When conduction electrons in rhombohedral Sr6CaHf(BO3)6 (#148) is calculated with HSE06 with spin–orbit coupling, the highest power factor over relaxation time (300 K) is 2.8 ×10¹⁰ W/(m K² s), the highest power factor over relaxation time (600 K) is 6.2 ×10¹⁰ W/(m K² s) and the highest power factor over relaxation time (900 K) is 7.9 ×10¹⁰ W/(m K² s).